Calculated properties

monoclinic sodium hydroxide ((001)-plane biaxial strain: -2%) was studied in DFT-PBE, where its energy difference ΔE with respect to the unstrained lattice equals 2.922 meV atom⁻¹ and its mean in-plane normal stress in the tension-positive convention equals -2.153 GPa.
Within DFT-PBEsol, Ce2Ru3Pt3B4 [P6/mmm, hexagonal] (-0.75% axial strain in the [0001] direction) is found to have an energy difference ΔE with respect to the unstrained lattice of 0.558 meV atom⁻¹ and a uniaxial stress (+ tensile, − compressive) of -1.990 GPa.
Cd2ZnTe3 [Imm2, orthorhombic] (uniaxial strain ∥ [001]: +1.5%, transverse dimensions constant) was studied in bond-order (force field), where its energy difference ΔE with respect to the unstrained lattice equals 1.329 meV atom⁻¹ and its uniaxial stress (+ tensile, − compressive) equals 0.887 GPa.
Within MACE-MPA-0 (machine-learned potential), BaSr2Ru3O9 [P4/mmm, tetragonal] ((100)-plane biaxial strain: -1.6%) is found to have an energy difference ΔE with respect to the unstrained lattice of 4.575 meV atom⁻¹ and a mean in-plane normal stress in the tension-positive convention of -3.652 GPa.
Within PBE+D3(BJ), WMo3S5Se3 [Pm, monoclinic] (+4.5% shear deformation between [010] and [001]) is found to have an energy difference ΔE with respect to the unstrained lattice of 2.356 meV atom⁻¹ and a shear stress τ of 0.857 GPa.
SrAg2Si2 [I4/mmm] (+2% biaxial strain in the (001) plane) was studied in PBE+D3 (remark: doubtful), where its energy difference ΔE with respect to the unstrained lattice equals 5.229 meV atom⁻¹.
W4S5Se3 [Pm] (+1% biaxial strain in the (001) plane, other dimensions held) was studied in PET-OMAD-S+D3(BJ) (machine-learned potential), where its energy difference ΔE with respect to the unstrained lattice equals 3.245 meV atom⁻¹ and its mean in-plane normal stress in the tension-positive convention equals 2.929 GPa.
Al4PSb3 [Pmm2] (+2% biaxial strain in the (001) plane) was studied in MACE-MPA-0+D3(BJ) (machine-learned potential), where its energy difference ΔE with respect to the unstrained lattice equals 5.029 meV atom⁻¹ and its mean in-plane normal stress in the tension-positive convention equals 1.493 GPa.